Q: What does r2SCAN give for Mn_Cr in monoclinic CrAl5 (space group C2/c, monoclinic) (substituted fraction x = 1/6)?
A: The average DOS within approximately ±0.4 eV of the Fermi level is 0.349 states/eV per atom, the spin polarization near the Fermi level is 9.24 %, the total magnetic moment per cell is 5.379 μ_B and the maximum atom-resolved spin moment is 2.145 μ_B.

Q: What does HSE06 give for the tetragonal SnTe3 (100) surface (space group P4/nmm, tetragonal) (8.8 Å thick film) (remark: doubtful)?
A: The average DOS within approximately ±0.2 eV of the Fermi level is 0.372 states/eV per atom.